DFT results

Q: What does TASK give for In_Hf defect near the interface between amorphous HfO₂ and the amorphous InGa₃Zn₂O₈ beneath it (5.7 Å into the amorphous HfO2 from interface 2, at a site bonded to 7 O) (remark: one site in one model; one charge is only metastable; the glass itself may hold the carrier; includes a wider rearrangement of the stack; involves a charge at which the stack's own anions bond to each other; not converged with the cell's size; the same calculation in HSE06 missed its lab check)?
A: The transition level above valence band of amorphous InGa3Zn2O8 (+1/-1) is -0.11 eV.